We ran ωB97M-V//ωB97X-D3(BJ) on the gas-phase protolysis Ga(CH3)3 + (CH3)2NNH2 → Ga(CH3N(CH3)NH)(CH3)2 + CH4 and found that its Eckart transmission coefficient for the highest-energy transition state at 100 °C is 6.4, its Eckart transmission coefficient for the highest-energy transition state at 200 °C is 2.9, its Eckart transmission coefficient for the highest-energy transition state at 300 °C is 2 and its Eckart transmission coefficient for the highest-energy transition state at 400 °C is 1.6.
We ran ωB97M-V//ωB97X-D3(BJ) on the gas-phase conversion of PtF6 to Pt(HCOO)F5 via protonolysis by HCOOH with release of HF and found that its Eckart transmission coefficient for the highest-energy transition state at 100 °C is 1, its Eckart transmission coefficient for the highest-energy transition state at 200 °C is 1, its Eckart transmission coefficient for the highest-energy transition state at 300 °C is 1 and its Eckart transmission coefficient for the highest-energy transition state at 400 °C is 1.
We ran ωB97M-V//ωB97X-D3(BJ) on the gas-phase conversion of SiCl(CH3)3 to CH3SiCl(CH3)PH2 via protonolysis by PH3 with release of CH4 and found that its Eckart transmission coefficient for the highest-energy transition state at 100 °C is 1.8, its Eckart transmission coefficient for the highest-energy transition state at 200 °C is 1.4, its Eckart transmission coefficient for the highest-energy transition state at 300 °C is 1.3 and its Eckart transmission coefficient for the highest-energy transition state at 400 °C is 1.2.
When the gas-phase ligand-exchange reaction PtCl2(CO)2 + In(CH3)3 → Pt(CH3)Cl(CO)2 + In(CH3)2Cl is calculated with ωB97M-V//ωB97X-D3(BJ), the Eckart transmission coefficient for the highest-energy transition state at 100 °C is 1, the Eckart transmission coefficient for the highest-energy transition state at 200 °C is 1, the Eckart transmission coefficient for the highest-energy transition state at 300 °C is 1 and the Eckart transmission coefficient for the highest-energy transition state at 400 °C is 1.
We ran ωB97M-V//ωB97X-D3(BJ) on the gas-phase conversion of Ti(CH3O)2F2 to Ti(CH3O)3F via protonolysis by CH3OH with release of HF and found that its Eckart transmission coefficient for the highest-energy transition state at 100 °C is 1, its Eckart transmission coefficient for the highest-energy transition state at 200 °C is 1, its Eckart transmission coefficient for the highest-energy transition state at 300 °C is 1 and its Eckart transmission coefficient for the highest-energy transition state at 400 °C is 1.
We ran ωB97M-V//ωB97X-D3(BJ) on the gas-phase protolysis Ti(OH)2Cl2 + H2O → Ti(OH)3Cl + HCl and found that its Eckart transmission coefficient for the highest-energy transition state at 100 °C is 1.4, its Eckart transmission coefficient for the highest-energy transition state at 200 °C is 1.2, its Eckart transmission coefficient for the highest-energy transition state at 300 °C is 1.2 and its Eckart transmission coefficient for the highest-energy transition state at 400 °C is 1.1.
We ran ωB97M-V//ωB97X-D3(BJ) on the gas-phase protolysis Cu(dmap)2 + HN(CH3)2 → Cu(N(CH3)2)(dmap) + Hdmap (Hdmap: 1-dimethylamino-2-propanol, dmap: 1-dimethylamino-2-propoxide) and found that its Eckart transmission coefficient for the highest-energy transition state at 100 °C is 1, its Eckart transmission coefficient for the highest-energy transition state at 200 °C is 1, its Eckart transmission coefficient for the highest-energy transition state at 300 °C is 1 and its Eckart transmission coefficient for the highest-energy transition state at 400 °C is 1.
We ran ωB97M-V//ωB97X-D3(BJ) on the gas-phase protolysis Pt(CH3)2(cod) + HBr → Pt(CH3)(cod)Br + CH4 (cod: 1,5-cyclooctadiene) and found that its Eckart transmission coefficient for the highest-energy transition state at 100 °C is 2.2, its Eckart transmission coefficient for the highest-energy transition state at 200 °C is 1.6, its Eckart transmission coefficient for the highest-energy transition state at 300 °C is 1.4 and its Eckart transmission coefficient for the highest-energy transition state at 400 °C is 1.3.
We ran ωB97M-V//ωB97X-D3(BJ) on the oxidative addition reaction MoBr4 + CH3OH → MoH(CH3O)Br4 in the gas phase (remark: spin-contaminated) and found that its κ_Eckart (singlet path, highest TS, 100 °C) is 1.9, its κ_Eckart (singlet path, highest TS, 200 °C) is 1.5, its κ_Eckart (singlet path, highest TS, 300 °C) is 1.3 and its κ_Eckart (singlet path, highest TS, 400 °C) is 1.2.
We ran ωB97M-V//ωB97X-D3(BJ) on the gas-phase formation of Ti(SiHCl2)Cl3 and CH4 from Ti(CH3)Cl3 and SiH2Cl2 by silylation and found that its Eckart transmission coefficient for the highest-energy transition state at 100 °C is 2.1, its Eckart transmission coefficient for the highest-energy transition state at 200 °C is 1.6, its Eckart transmission coefficient for the highest-energy transition state at 300 °C is 1.3 and its Eckart transmission coefficient for the highest-energy transition state at 400 °C is 1.2.
When the gas-phase reaction Ru(dmpd)2 + C6H5OH → Ru(OC6H5)(dmpd) + Hdmpd (second reactant: a molecular model of a phenolic hydroxyl; surface modeled: an oxidised carbon mask, or a resist; Hdmpd: 2,4-dimethyl-1,3-pentadiene, dmpd: 2,4-dimethylpentadienyl) is calculated with ωB97M-V//ωB97X-D3(BJ), the Eckart transmission coefficient for the highest-energy transition state at 100 °C is 1, the Eckart transmission coefficient for the highest-energy transition state at 200 °C is 1, the Eckart transmission coefficient for the highest-energy transition state at 300 °C is 1 and the Eckart transmission coefficient for the highest-energy transition state at 400 °C is 1.
We ran ωB97M-V//ωB97X-D3(BJ) on the gas-phase conversion of SiF4 to PH2SiF3 via protonolysis by PH3 with release of HF and found that its Eckart transmission coefficient for the highest-energy transition state at 100 °C is 3, its Eckart transmission coefficient for the highest-energy transition state at 200 °C is 1.9, its Eckart transmission coefficient for the highest-energy transition state at 300 °C is 1.5 and its Eckart transmission coefficient for the highest-energy transition state at 400 °C is 1.3.
When the gas-phase conversion of MoF5 to Mo(NH2NH)F4 via protonolysis by N2H4 with release of HF is calculated with ωB97M-V//ωB97X-D3(BJ), the Eckart transmission coefficient for the highest-energy transition state at 100 °C is 1, the Eckart transmission coefficient for the highest-energy transition state at 200 °C is 1, the Eckart transmission coefficient for the highest-energy transition state at 300 °C is 1 and the Eckart transmission coefficient for the highest-energy transition state at 400 °C is 1.
When the gas-phase protolysis Al(CH3CH(CH3)O)(CH3)2 + HI → Al(CH3CH(CH3)O)(CH3)I + CH4 is calculated with ωB97M-V//ωB97X-D3(BJ), the Eckart transmission coefficient for the highest-energy transition state at 100 °C is 1.3, the Eckart transmission coefficient for the highest-energy transition state at 200 °C is 1.2, the Eckart transmission coefficient for the highest-energy transition state at 300 °C is 1.1 and the Eckart transmission coefficient for the highest-energy transition state at 400 °C is 1.1.
When the gas-phase ligand-exchange reaction SiBr4 + In(CH3)3 → SiBr3CH3 + In(CH3)2Br is calculated with ωB97M-V//ωB97X-D3(BJ), the Eckart transmission coefficient for the highest-energy transition state at 100 °C is 1, the Eckart transmission coefficient for the highest-energy transition state at 200 °C is 1, the Eckart transmission coefficient for the highest-energy transition state at 300 °C is 1 and the Eckart transmission coefficient for the highest-energy transition state at 400 °C is 1.